[HSE06] diamond cubic Si (Fd-3m), S on Si's site next to a vacancy of Si, net spin 0 μB at charge 0 and 1 μB at charge -1 (remark: the spin is unsure; other motions may carry the capture; the carrier changes its orbital on the way; such barriers missed their lab check, and real ones can be far lower): Marcus activation energy for hole capture by the defect in charge state -1 = 0.92 eV
[r2SCAN] monoclinic HfO2 (P21/c), Br on O's site, on the O site with 3 Hf neighbours at a mean 2.08 Å, net spin 1 μB at charge 0 and 0 μB at charge -1 (remark: one charge would lose its carrier to a band; from an extrapolated curve; such barriers missed their lab check, and real ones can be far lower): Marcus electron-capture barrier, q = 0 = 0.13 eV